Simulation summary

An In atom (with a share of the trapped electrons; neighbours O at 2.16, 2.16, 2.21 and 2.29 Å; nearest metal Zn at 2.79 Å; 1.71 Å from the defect) at an O vacancy (charge 0; the missing O was bonded to 1 In and 3 Zn; nearest metals Zn at 1.6 Å, In at 1.7 Å, Zn at 1.8 Å, Zn at 2.8 Å and Zn at 3.3 Å) in amorphous form of InGaZnO4 was studied in HSE06 ΔSCF on r²SCAN geometries (remark: not checked against measurements; a learned potential made the glass; includes a lasting rearrangement of the glass), where its core-level In 3d binding-energy shift (relative to its element's mean in the defect-free film) equals -0.58 eV.

A metal with a share of the trapped electrons at interstitial H (charge -1; with two electrons trapped on metals) in amorphous In-Ga-Zn oxide (In:Ga:Zn = 4:1:1) was studied in HSE06 ΔSCF on r²SCAN geometries (remark: not checked against measurements; a learned potential made the glass; without the cell's charged background, about 0.2 eV higher per unit of positive charge; some sites may ionize in a larger cell; some sites aren't minima in HSE06; most sites include a lasting rearrangement of the glass; most sites are probably less stable than at charge +1), where its core-level In 3d binding-energy shift (relative to its element's mean in the defect-free film, mean over 23 sites where that is In) equals -0.40 eV, its core-level In 3d binding-energy shift (relative to its element's mean in the defect-free film, lowest of 23 sites where that is In) equals -0.86 eV, its core-level In 3d binding-energy shift (relative to its element's mean in the defect-free film, highest of 23 sites where that is In) equals 0.16 eV, its core-level In 3d binding-energy shift (relative to its element's mean in the defect-free film, mean over the 4 sites where it's bonded to 3 O) equals -0.18 eV, its core-level In 3d binding-energy shift (relative to its element's mean in the defect-free film, mean over the 15 sites where it's bonded to 4 O) equals -0.45 eV and its core-level In 3d binding-energy shift (relative to its element's mean in the defect-free film, mean over the 4 sites where it's bonded to 5 O) equals -0.42 eV.